## AuIn2 in Fm-3m
PBE results
longitudinal sound velocity: 2.88 km s⁻¹
transverse sound velocity vt: 1.39 km s⁻¹
TD: 159 K
lab value: Debye temperature 187 K